First-principles data

Within HSE06, MgSn₂ (space group C2/m, no. 12) (remark: doubtful: the k-mesh, or the interpolation on it, may be too coarse) is found to have an electronic density of states near the Fermi level (within about 0.2 eV) of 0.412 states/eV per atom and a ⟨v_F⟩ of 12.39 10⁵ m/s. Within PBEsol, Ni₄AuIn₃ (space group P4/mmm, no. 123) is found to have a ΔH_f of -0.12 eV per atom. Within PBEsol, KSrBi (space group F-43m) is found to have a volume per atom of 43.6 Å3/atom. Within PBEsol, Zn₂SnGePAs₃ (space group P1, no. 1) (remark: doubtful: the gap is so narrow that the bands may be inverted) is found to have an electron effective mass m* of 0.02 mₑ. SnSbSe₃ (space group R3̄, no. 148) was studied in SevenNet-0+D3(BJ) (machine-learned potential) (remark: doubtful: it relaxed to a cell whose proportions differ from the given one's by over 8%; without LO-TO splitting), where its highest phonon wavenumber at q = 0 (without LO–TO splitting) equals 172 cm-1. YScN₂ (space group Pmmn, no. 59) ((001)-plane biaxial strain: +0.75%) was studied in PET-OMat-S+D3(BJ) (machine-learned potential), where its volume per atom equals 13.0 Å3/atom. As2O2Se (space group I4/mmm) was studied in MACE-MPA-0 (machine-learned potential), where its volume per atom equals 14.8 Å3/atom. Within LDA, Ca₂SrO₃ (space group P3̄m1, no. 164) is found to have a volume per atom of 14.1 Å3/atom.